First-principles data

| formula | symmetry | case | functional | remark | result |
|---|---|---|---|---|---|
| Cd1 Pt2 W1 | P4/mmm, no. 123 | - | PET-OMat-S (machine-learned potential) | - | shear modulus (Hill average) 62.71 GPa; Young's modulus (Hill average) 168.2 GPa; elastic constant C11 307.2 GPa; elastic constant C12 96.44 GPa; elastic constant C13 136.8 GPa; elastic constant C33 232.9 GPa |
| GeC | P-4m2 | on the lattice of SiC | LAK | - | density of states within about 0.2 eV of the Fermi level 0.274 states/eV per atom |
| O6 Os1 Re1 | - | free-standing 2D crystal | r2SCAN meta-GGA | - | density of states within about 0.2 eV of the Fermi level 0.273 states/eV per atom; spin polarisation near the Fermi level 26.31 %; largest spin moment on one atom 0.677 μB |
| As1 Au1 O2 Ti4 | P-6m2, no. 187 | - | DFT (PBEsol) | - | volume 13 Å³/atom |
| Co2 Ge4 Ni2 Ti3 Zr1 | Pm, no. 6 | external pressure of 6 GPa | SevenNet-l3i5 (machine-learned potential) | - | volume 14 Å³/atom |
| Cu2 Ge1 Hg1 Se1 Te3 | Cm, no. 8 | - | MACE-MPA-0 (machine-learned potential) | without LO-TO splitting | highest zone-center phonon 206 cm-1 |
| Co8 Mo1 Nb2 W1 | P3m1, no. 156 | - | optB88-vdW | doubtful: it includes the strain energy of another functional's geometry | formation energy -0.1 eV/atom |
| Ge4 Ni3 Sr2 Zn1 | P-4m2, no. 115 | at the lattice parameters of Sr2Pt3ZnGe4 | DFT (PBEsol) | - | bulk modulus 52 GPa |